Simulation summary

tetragonal Ni7Ge2Si (space group I4/mmm), (100) face, 7.2 Å thick film; HSE06 (remark: doubtful: it includes the strain energy of another functional's geometry); surface energy 1.60 J/m^2
tetragonal Hf-Fe-In compound Hf3Fe2In (space group P4/mmm), (101) face, 11.7 Å thick film; PBEsol+DMFT; largest screened d-shell local moment in the paramagnetic phase 0.500 μ_B; maximum instantaneous local moment of a d shell 1.776 μ_B; quasiparticle mass enhancement 1.261
TiRhP (space group F-43m); r2SCAN; V/N 15.7 Å³/atom
orthorhombic magnesium zinc vanadium oxide MgZnVO4 (space group Imma); r2SCAN (remark: doubtful: the cell and its end members may not have kept one structure); mixing energy relative to Mg2VO4 and Zn2VO4 in the Fd-3m structure -8.323 meV/atom
rhombohedral Ba-Pt-Cu compound Ba3Pt7Cu2 (space group R-3m), neutral Ba vacancy (20-fold site), pure-element reservoirs, 36-atom supercell; PBEsol; E_f 3.90 eV
tetragonal Ti-Ni compound TiNi4 (space group I4/m); PBEsol; V/N 11.2 Å³/atom
Nb4WCr3N4 (space group Amm2), neutral Nb vacancy (site 2 of 3), 24-atom cell; HSE06; density of states within about 0.4 eV of the Fermi energy 0.281 states/eV per atom
orthorhombic KMgTlSiTe4 (space group I222), Br-on-Te substitution, 1 of 16 replaced; HSE06; unit-cell parameter a 7.153 angstrom; lattice constant b 8.583 angstrom; c 8.617 angstrom; average of the 2 shortest interatomic distances from the doping site 2.932 angstrom; lattice volume change on a per-atom basis 0.834 %
triclinic MgGaAlSe3Te (space group P1); rev-vdW-DF2; average electron effective mass 0.19 mₑ
rhombohedral Rh-Pt compound RhPt4 (space group R-3m); LDA; density of states within about 0.4 eV of the Fermi energy 1.564 states/eV per atom
hexagonal scandium zirconium manganese antimonide Sc3Zr3MnSb2 (space group P-62m); r2SCAN+rVV10; density of states within about 0.4 eV of the Fermi energy 0.840 states/eV per atom; spin polarization ratio near the Fermi energy 33.96 %; maximum local spin moment 3.030 μ_B
trigonal strontium ruthenium oxide SrRu2O6 (space group P-31m), Si-on-O substitution, x_Si = 5.56%; LDA (remark: doubtful: a missing or small moment may come from starting with too little spin, or none); cell spin magnetic moment 0.002 μ_B; maximum local spin moment 0.007 μ_B
MgSc4RuGa2 (space group R-3m); HSE06; density of states within about 0.4 eV of the Fermi energy 0.349 states/eV per atom
tetragonal Ti-Al compound Ti2Al3 (space group P4/m), (110) face, 8.9 Å thick film; HSE06; computed E_gap 0.00 eV
orthorhombic magnesium cobalt fluoride MgCoF4 (space group Cmmm), O-on-F substitution (next to 1 Co and 2 Mg), 6.25% O doping, +1% biaxial strain in the (001) plane ({001} in the parent tetragonal cell); HLE16; computed gap between the highest occupied and lowest unoccupied levels 0.293 eV
tetragonal Mg-La-Cu compound Mg6LaCu2 (space group P4/mmm), Cd-on-Mg substitution (site 2 of 3), 1 of 24 replaced; HSE12s; density of states within about 0.4 eV of the Fermi energy 0.462 states/eV per atom
tetragonal barium magnesium aluminum germanide Ba2MgAl3Ge4 (space group P-4m2), neutral Ge vacancy (site 3 of 3), pure-element reservoirs, 30-atom supercell; r2SCAN; E_f 2.29 eV
orthorhombic indium gallium antimonide InGa4Sb5 (space group Imm2); HSE06; V/N 30.0 Å³/atom
cubic Nb-Rh-Co-Ga compound NbRhCoGa (space group F-43m), (110) face, 10.7 Å thick film; BEEF-vdW; density of states within about 0.2 eV of the Fermi energy 0.680 states/eV per atom; spin polarization ratio near the Fermi energy 20.83 %; maximum local spin moment 1.202 μ_B
tetragonal Co-Pt compound CoPt3 (space group I4/mmm), (100) face, 5.7 Å thick film; r2SCAN; density of states within about 0.2 eV of the Fermi energy 0.993 states/eV per atom; maximum local spin moment 2.342 μ_B
trigonal Ru-Pt-Ni compound Ru3Pt2Ni (space group P3m1), (11-20) face, 8.1 Å thick film; HSE06; E_vac − EF 4.83 eV
tetragonal Au-Zn-In compound Au2Zn2In (space group I4/mmm); BEEF-vdW; density of states within about 0.2 eV of the Fermi energy 0.333 states/eV per atom
monoclinic Ca-Ga-Al compound Ca2GaAl2 (space group C2/m), (010) face, 4.5 Å thick film; r2SCAN; surface energy 0.90 J/m^2
tetragonal La2RuIrP2O2 (space group P-4m2), neutral P antisite on the Ir site, periodic cell with 32 atoms; HSE06; density of states within about 0.4 eV of the Fermi energy 0.126 states/eV per atom
tetragonal strontium copper germanide SrCuGe (space group I4_1md), (110) face, 4.6 Å thick film; HSEsol (remark: doubtful: it includes the strain energy of another functional's geometry); surface energy 0.85 J/m^2
BaTiN2 (space group P4/nmm), neutral Ti vacancy, 32-atom cell, from the pure elements; r2SCAN+D3(BJ); E_f 10.73 eV
tetragonal lanthanum copper phosphide LaCu2P2 (space group I4/mmm), (100) face, 3.9 Å thick film; PET-MAD-S 1.6 (machine-learned potential); surface energy 1.07 J/m^2
monoclinic InAl4As3Sb2 (space group Cm), (010) face, 4.2 Å thick film; HSE06; electron affinity χ 3.47 eV
monoclinic scandium chromium carbide Sc2CrC2 (space group C2/m); HSE12s; density of states within about 0.4 eV of the Fermi energy 0.429 states/eV per atom
Fe4CoGe2 (space group R-3m), Al substituting for Fe (next to 3 Co, 7 Fe and 4 Ge), 1 in 16; r2SCAN; density of states within about 0.4 eV of the Fermi energy 0.534 states/eV per atom; spin polarization ratio near the Fermi energy -34.56 %; cell spin magnetic moment 41.24 μ_B; maximum local spin moment 2.812 μ_B
tetragonal Zr-Cu compound Zr8Cu (space group I4/mmm); r2SCAN+SOC (remark: doubtful: it includes the strain energy of another functional's geometry); formation enthalpy 0.07 eV/atom
orthorhombic Mg-La-Pt-Ag compound Mg4La2PtAg (space group Amm2), (010) face, 4.4 Å thick film; PBEsol; computed E_gap 0.00 eV